1. 3C-SiC in F-43m, interstitial F: r²SCAN QTAIM charge of the F atom with the defect in the +1 charge state -0.82 e, QTAIM charge of the F atom with the defect in the -1 charge state -1.00 e
2. hexagonal gallium mononitride, interstitial fluorine (F_{i}): r²SCAN QTAIM charge of the F atom with the defect in the +1 charge state -0.53 e, QTAIM charge of the F atom with the defect in the -1 charge state -0.85 e
3. zinc-blende indium monophosphide, interstitial fluorine (F_{i}): r²SCAN+rVV10 QTAIM charge of the F atom with the defect in the +1 charge state -0.85 e, QTAIM charge of the F atom with the defect in the -1 charge state -0.85 e
4. WO3 in P21/c, F on O's site, on the 4e site with 2 W neighbours at a mean 1.91 Å: r²SCAN QTAIM charge of the F atom with the defect in the +1 charge state -0.73 e
5. fluorine substituted for nitrogen in a stack of orthorhombic Hf0.5Zr0.5O2 sandwiched between TiN(111) electrodes with 5.6 extra oxygen atoms per square nanometer, 1.0 Å deep in the electrode from interface 1, site with 6 Ti nearest neighbours, areal density 6.3×10¹³ cm⁻²: HSE (remark: one site in one model; run without spin) Bader partial charge of F -0.91 e
6. interstitial F in a stack of amorphous HfO2 between Ru(0001) electrodes, 2.7 Å inside the electrode from interface 1, 10.5×10¹³ per cm²: HSE (remark: one site in one model; run without spin) Bader partial charge of F -0.76 e